First-principles data

[DFT (r2SCAN)] Mg2Si (Fm-3m), +3% biaxial strain in the (110) plane, other dimensions held: energy relative to the unstrained cell = 16.58 meV/atom, mean in-plane stress, positive in tension = 3.897 GPa
[DFT-LDA] In5As2Sb3 (Imm2), -4.5% biaxial strain in the (001) plane, other dimensions held: energy relative to the unstrained cell = 50.30 meV/atom, mean in-plane stress, positive in tension = -6.341 GPa
[PET-OMAD-S (machine-learned potential)] wurtzite BP, -3% biaxial (0001) strain at constant perpendicular cell length: energy relative to the unstrained cell = 29.98 meV/atom, mean in-plane stress, positive in tension = -14.66 GPa
[PET-MAD-S 1.6 (machine-learned potential)] zincblende BeS (F-43m), (110) biaxial strain, ε = +2%: energy relative to the unstrained cell = 7.883 meV/atom, mean in-plane stress, positive in tension = 4.211 GPa
[PET-OMat-S (machine-learned potential)] Ca2In3GaTe8 (Pm), (010) biaxial strain, ε = +3.6%: energy relative to the unstrained cell = 13.31 meV/atom, mean in-plane stress, positive in tension = 1.535 GPa
[DFT (r2SCAN)] Ca3SnSe4 (P4/mmm), (001) biaxial strain, ε = -0.8%: energy relative to the unstrained cell = 1.463 meV/atom, mean in-plane stress, positive in tension = -1.127 GPa
[r²SCAN-L] MgZn2O3 (I4/mmm), +0.75% biaxial strain in the (001) plane: energy relative to the unstrained cell = 0.435 meV/atom, mean in-plane stress, positive in tension = 1.778 GPa
[HISS+SOC] Ti3TaNb2W3Al3 (Imm2), +2% biaxial (001) strain at constant perpendicular cell length: energy relative to the unstrained cell = 17.07 meV/atom, mean in-plane stress, positive in tension = 8.081 GPa
[MACE-MPA-0 (machine-learned potential)] scheelite-type CaMoO4, +3% biaxial (110) strain at constant perpendicular cell length: energy relative to the unstrained cell = 11.30 meV/atom, mean in-plane stress, positive in tension = 3.999 GPa
[r²SCAN+D3(BJ)-ATM] SrCa2As2 (P-3m1), (0001) biaxial strain, ε = -2.4%: energy relative to the unstrained cell = 8.912 meV/atom, mean in-plane stress, positive in tension = -2.033 GPa
[DFT (PBEsol)] Mg2Cd2HgSeTe4 (Cm), -1% biaxial strain in the (010) plane: energy relative to the unstrained cell = 1.281 meV/atom, mean in-plane stress, positive in tension = -0.628 GPa
[DFT (r2SCAN)] ScAuGe (F-43m), +1.6% uniaxial strain along [111]: energy relative to the unstrained cell = 2.338 meV/atom, uniaxial stress, positive in tension = 2.413 GPa